DFT results

1. RbNiVS3 in P21/m: HSE calculated lowest direct bandgap 1.25 eV
2. TmPtIn in P-62m: r²SCAN electronic DOS at the Fermi energy 0.73 per eV per atom
3. URhAl in P-62m: r²SCAN interband contribution to ε2 at 0.5 eV 64, interband contribution to ε2 at 0.75 eV 56, interband contribution to ε2 at 1 eV 45, interband contribution to ε2 at 1.25 eV 35, interband contribution to ε2 at 1.5 eV 30, interband contribution to ε2 at 2 eV 25
4. NdAgAs2 in Pnma, no. 62: r²SCAN number of 5d electrons per neodymium atom in filled states 2.1, number of 4d electrons per silver atom in filled states 9.8, band center ε_4d − EF of occupied Ag states -4.72 eV, number of 4s electrons per arsenic atom in filled states 1.6, band center ε_4s − EF of occupied As states -10.74 eV, number of 4p electrons per arsenic atom in filled states 3.7
5. Mg2PtZn in Cmcm, no. 63: r²SCAN magnitude of CQ(Zn) 31.4 MHz, highest-frequency Zn NQR line 8.94 MHz
6. CaAuIn3 in P21/m, no. 11: r²SCAN number of 5d electrons per gold atom in filled states 9.6, band center ε_5d − EF of occupied Au states -5.18 eV, number of 5s electrons per indium atom in filled states 1.2, band center ε_5s − EF of occupied In states -5.57 eV, number of 5p electrons per indium atom in filled states 2.3, band center ε_5p − EF of occupied In states -3.16 eV
7. CaZnPBr in R-3m: r²SCAN+rVV10 volume per atom 23 Å³/atom
8. Co2(AsO4)Cl in P21/m: r²SCAN+U elastic tensor component C46 6.1 GPa
9. C18H20Cl6N2O2Pt in P-1: r²SCAN+rVV10 average partial charge on nitrogen by Bader partitioning -1.38 e, average partial charge on hydrogen by Bader partitioning 0.26 e, average partial charge on platinum by Bader partitioning 1.09 e, average partial charge on carbon by Bader partitioning 0.09 e, average partial charge on oxygen by Bader partitioning -1.21 e, average partial charge on chlorine by Bader partitioning -0.46 e
10. DySBr in Pmmn, no. 59: r²SCAN+rVV10 magnitude of CQ(Br) 59.7 MHz, highest-frequency Br NQR line 30.4 MHz
11. TiNbGe in I4/mmm, no. 139: r²SCAN absorption cross section per unit volume of a small sphere in water from 400 to 700 nm 15 μm²/μm³, absorption cross section per unit volume of a small sphere in water from 700 to 1350 nm 4.4 μm²/μm³
12. CoAl2O4 (cobalt aluminum oxide) in P3m1, no. 156: r²SCAN+U bulk modulus 210 GPa
13. Cs2AcPuO6 in Fm-3m, no. 225: HSE calculated lowest direct bandgap 3.05 eV
14. Ni4Zn in I4/m: r²SCAN mean Bader basin volume V_Bader of Ni 11.0 Å3, mean Bader basin volume V_Bader of Zn 10.5 Å3
15. Sc2Au2Sn in P4/mbm, no. 127: r²SCAN average partial charge on scandium by Bader partitioning 1.65 e, average partial charge on gold by Bader partitioning -1.52 e, average partial charge on tin by Bader partitioning -0.26 e
16. monoclinic aluminium niobate: r²SCAN G-modulus 66.6 GPa, E 178 GPa, Poisson coefficient 0.33, density ρ 4.31 g/cm^3, bulk modulus (K) 179 GPa, universal anisotropy 0.22
17. Lu5Ir3 in P63/mcm, no. 193: r²SCAN D(EF) with spin-orbit interaction 0.46 per eV per atom, SOC-corrected cohesive energy 5.89 eV/atom
18. Na4GeSe4·14H2O in C2, no. 5: r²SCAN+rVV10 shifted to the HSE06 gap direct absorption edge (α = 1 μm⁻¹) 3.72 eV, calculated absorption onset relative to the band gap 0.29 eV, direct absorption edge (α = 10 μm⁻¹) 3.98 eV, absorption coefficient at 589 nm from direct transitions 0.00 per μm, ideal solar cell efficiency η (thickness L = 0.5 μm, direct absorption) 0.6 %
19. WMo2PtN in P4/mmm, no. 123: r²SCAN reflectance trough wavelength 570 nm, reflectance R(λ_dip) 53 %
20. LaNiPtAl2 in P4/nmm: r²SCAN ε1 at 633 nm -7.4, imaginary part of the dielectric function at 633 nm 16
21. PbVTeO6 in P-31c, no. 163: r²SCAN energy above hull (E_hull) 27 meV/atom, E_coh per atom 4.68 eV/atom, density ρ 6.43 g/cm^3, E_form (SOC) -1.654 eV/atom
22. K2AgCu2Cl6 in C2/m, no. 12: r²SCAN+U+rVV10 ε1 at 633 nm 2.5, imaginary part of the dielectric function at 633 nm 0.75
23. CsRbY2S4 in P-6m2, no. 187: HSE calculated electronic band gap 3.2 eV
24. InCrF6 in R-3: GW (G0W0@r²SCAN) calculated lowest direct bandgap 6.04 eV, calculated band gap in the presence of spin-orbit coupling 6.05 eV, magnitude of the valence-band-edge exchange splitting 3.23 eV, CBM splitting between the two spin channels 0.66 eV, quasiparticle weight at the valence band maximum 0.75, QP weight at the CBM 0.77
25. La5Si2Sb2 in Cmce, no. 64: r²SCAN+rVV10 number of 5s electrons per antimony atom in filled states 1.5, band center ε_5s − EF of occupied Sb states -9.16 eV, number of 5p electrons per antimony atom in filled states 3.7, band center ε_5p − EF of occupied Sb states -2.39 eV
26. NiZnP in F-43m: r²SCAN (remark: metallic, and in good metals electrons carry most of the heat) electronic contribution to the thermal conductivity at 300 K (Wiedemann–Franz law) 37 W/(m·K), bulk-to-shear modulus ratio 5.59, longitudinal sound velocity 5.28 km/s, vt 2.01 km/s, average speed of sound 2.28 km/s, Debye temperature 285 K, theoretical minimum κL 0.92 W/(m·K)
27. SrRuO3 in Cmcm: r²SCAN energy above hull (E_hull) 33 meV/atom, E_coh per atom 5.34 eV/atom, density ρ 6.47 g/cm^3; vs observed: SrRuO3 (orthorhombic, Pnma): density 6.484 g/cm³
28. K2MnF6 in P63mc: r²SCAN+U volume per atom 14 Å³/atom
29. Tl3PbMn2Cl9 in P-3m1, no. 164: r²SCAN+U+rVV10 number of 6s electrons per thallium atom in filled states 2.0, occupied Tl 6s band center relative to the valence band maximum -3.68 eV, number of 6p electrons per thallium atom in filled states 0.6, number of 6s electrons per lead atom in filled states 2.0, occupied Pb 6s band center relative to the valence band maximum -6.03 eV, number of 6p electrons per lead atom in filled states 1.3
30. CsAgPtBr6 in P312, no. 149: r²SCAN+rVV10 shifted to the HSE06 gap calculated absorption onset relative to the band gap 0.07 eV, direct absorption edge (α = 10 μm⁻¹) 2.31 eV, absorption coefficient at 589 nm from direct transitions 0.00 per μm, ideal solar cell efficiency η (thickness L = 0.5 μm, direct absorption) 11.2 %
31. Mg2TiZn3 in P4/mmm: r²SCAN formation energy from the elements -0.1 eV/atom
32. CrPd6Ga in P4/mmm, no. 123: r²SCAN PDOS(EF) of chromium 3d orbitals per eV per atom of Cr 1.60, PDOS(EF) of palladium 4d orbitals per eV per atom of Pd 0.87, PDOS(EF) of gallium 4s orbitals per eV per atom of Ga 0.13, PDOS(EF) of gallium 4p orbitals per eV per atom of Ga 0.21